First-principles data

## MgMn2(BO3)2 (P21212, #18)
DFT (r2SCAN) results
max. atomic moment: 4.19 Bohr magnetons
saturation magnetic polarisation Js: 0.00 T
energy of the lowest non-ferromagnetic order relative to the ferromagnetic state: -25 meV per magnetic atom

## FeCl2 (Cmc21)
r2SCAN+U+rVV10 results
max. atomic moment: 3.61 Bohr magnetons
saturation magnetic polarisation Js: 0.72 T
energy of the lowest non-ferromagnetic order relative to the ferromagnetic state: 3 meV per magnetic atom
measured: FeCl2 (hexagonal, R-3m): ordered moment 4.4 μB (for Fe, neutron diffraction); FeCl2 (phase not stated): saturation magnetisation 0.758 T (single crystal, along c, 1.3 K, field-induced saturation of a metamagnet)

## NaFe5O8 (C2/m, #12)
r2SCAN+U results
max. atomic moment: 3.98 Bohr magnetons
saturation magnetic polarisation Js: 0.38 T
energy of the lowest non-ferromagnetic order relative to the ferromagnetic state: -83 meV per magnetic atom

## Ra2GdWO6 (P63/mmc, #194)
r2SCAN+U results
remark: the magnetic order is undecided
max. atomic moment: 6.79 Bohr magnetons
saturation magnetic polarisation Js: 0.00 T
energy of the lowest non-ferromagnetic order relative to the ferromagnetic state: 0.0 meV per magnetic atom

## WCo2Pd2 (C2/m, #12)
DFT (r2SCAN) results
max. atomic moment: 1.87 Bohr magnetons
saturation magnetic polarisation Js: 0.00 T
magnitude of the spin polarisation P at the Fermi energy: 0.0 %
energy of the lowest non-ferromagnetic order relative to the ferromagnetic state: -27 meV per magnetic atom

## NiRhCuSn (F-43m, #216)
DFT (r2SCAN) results
max. atomic moment: 0.12 Bohr magnetons
saturation magnetic polarisation Js: 0.04 T
magnitude of the spin polarisation P at the Fermi energy: 0.0 %
energy of the lowest non-ferromagnetic order relative to the ferromagnetic state: 0.7 meV per magnetic atom

## LiGdW2O8 (P2/c, #13)
r2SCAN+U results
max. atomic moment: 6.86 Bohr magnetons
saturation magnetic polarisation Js: 0.00 T
energy of the lowest non-ferromagnetic order relative to the ferromagnetic state: -1 meV per magnetic atom

## Mn3CoGa (P213, #198)
DFT (r2SCAN) results
remark: the magnetic order is undecided
max. atomic moment: 3.68 Bohr magnetons
saturation magnetic polarisation Js: 0.00 T
magnitude of the spin polarisation P at the Fermi energy: 0.0 %
energy of the lowest non-ferromagnetic order relative to the ferromagnetic state: -46 meV per magnetic atom